First-principles data

Crystal, System, Method, Remark, Total kinetic energy of the slab atoms after 0.8 fs [eV], Total kinetic energy of the slab atoms after 5 fs [eV], Total kinetic energy of the slab atoms after 9.2 fs [eV], Total kinetic energy of the slab atoms after 13.5 fs [eV], Total kinetic energy of the slab atoms after 18.2 fs [eV], Total kinetic energy of the slab atoms after 23.1 fs [eV]
dimerized Si(100) (2×1) with a single H chemisorbed on every dimer atom, "one impact of a neutral 50 eV Ar atom, incident at 55° from the normal, on a line that passes 1.07 Å from H 1.4 Å above the top and 1.85 Å from Si at the top, slab at 0 K, depths below the host's highest atom, negative above it", r²SCAN molecular dynamics, "one trajectory, not a mean", 0.00, 0.00, 0.05, 0.60, 2.36, 1.45